[DFT-PBE] GeZr2O6 (C222): density ρ = 2.861 g/cm³, mean nearest-neighbour (NN) spacing = 1.853 Å
[DFT-PBEsol] HfSn2GeP4 (Cm): density ρ = 5.011 g/cm³, mean nearest-neighbour (NN) spacing = 2.407 Å, unit-cell parameter a = 10.93 Å, lattice constant b = 6.956 Å, lattice parameter c = 6.388 Å, lattice parameter β (conventional cell) = 123.3 degrees